Computed values

1. ordered Ga$_{0.5}$Al$_{0.5}$Te$_{0.125}$Se$_{0.875}$ (P3m1), biaxially strained by +1.5% in the (0001) plane: PET-MAD-S 1.6+D3(BJ) (machine-learned potential) energy relative to the unstrained cell 3.969 meV/atom, mean in-plane stress, positive in tension 1.639 GPa
2. In$_{2}$S$_{2}$Se (R$\bar{3}$m), fixed Sb$_{2}$S$_{2}$Se cell: HSE03 calculated smallest direct gap 1.377 eV
3. Ta$_{2}$Ir$_{5}$Mn (Amm2): r²SCAN volume 14.9 Å³/atom
4. Rb$_{2}$AgTlF$_{6}$ (C2/m), +1% uniaxial strain parallel to [100]: HSE lattice constant a 11.21 Å, lattice constant b 6.355 Å, lattice constant c 6.513 Å, density 5.274 g/cm³, mean distance to the nearest neighbour 2.330 Å, shortest distance from F to its first shell of neighbours 2.170 Å
5. ordered ZrNBr$_{0.25}$Cl$_{0.25}$I$_{0.5}$ (Ama2): rev-vdW-DF2 energy relative to the Fmm2 order -1.727 meV/atom
6. CoPd$_{2}$Ni$_{9}$ (P4/mmm): MACE-MPA-0 (machine-learned potential) shear modulus (Hill average) 92.96 GPa, Young's modulus (Hill average) 241.9 GPa, elastic constant C11 282.4 GPa, elastic constant C12 160.8 GPa, elastic constant C13 164.7 GPa, elastic constant C33 280.5 GPa
7. CsKMg2BiSb (Aem2): optPBE-vdW mean electron effective mass 0.11 m_e
8. Ca$_{3}$HgO (Pm$\bar{3}$m): r²SCAN density of states within about 0.2 eV of the Fermi level 0.530 states/eV per atom
9. La4PSbAs2 (Cmmm), -2.25% biaxial strain in the (001) plane: r²SCAN density of states within about 0.2 eV of the Fermi level 0.061 states/eV per atom, energy relative to the unstrained cell 13.35 meV/atom, mean in-plane stress, positive in tension -3.167 GPa
10. CrWN$_{2}$ (R3m), up-up-down magnetic order: LDA net magnetic moment 0.07 μB/atom
11. Sr3PbO4 (Pm-3m): HSE03 calculated smallest direct gap 2.034 eV, hole mass (harmonic mean over directions) 0.177 m_e
12. Hf$_{4}$MnPd$_{3}$ (P4/mmm), fixed Ti$_{4}$MnPd$_{3}$ cell: r²SCAN (remark: doubtful) shear modulus (Hill average) 60.38 GPa, Poisson's ratio (Hill average) 0.401, longitudinal speed of sound in a polycrystal 4.890 km/s, transverse speed of sound in a polycrystal 1.992 km/s, elastic Debye temperature 273.2 K
13. Ta$_{3}$Pb (I$\bar{4}$2m), biaxially strained by -4.5% in the (110) plane: r²SCAN strain normal to the (110) plane 6.406 %
14. ordered NaI$_{1.5}$Br$_{0.5}$ (C2/m): DD-RSH-CAM calculated smallest direct gap 3.487 eV
15. NaCrSe$_{2}$ (P$\bar{3}$m1), under 1.5 GPa: optPBE-vdW largest spin moment on one atom 2.980 μB, magnetocrystalline anisotropy (positive for an easy axis) 0.006 meV/atom, magnetocrystalline anisotropy per volume (positive for an easy axis) 0.050 MJ/m³, orbital moment of the most magnetic element 0.004 μB; vs measured: NaCrSe2 (R-3m) at ambient pressure: ordered moment 2.36 μB (for Cr, powder neutron diffraction)
16. Ru$_{7}$RhNi$_{2}$ (P3m1): HSE formation energy 0.13 eV/atom